When In4GaNSb4 (space group R3m) is calculated with DFT (PBEsol), the density of states within about 0.2 eV of the Fermi energy is 0.207 states/eV per atom, the arithmetic mean of the Voigt and Reuss shear moduli is 14.32 GPa, the VRH Young's modulus is 39.06 GPa, the elastic constant C11 is 60.90 GPa, the elastic constant C12 is 42.71 GPa and the elastic constant C13 is 32.78 GPa.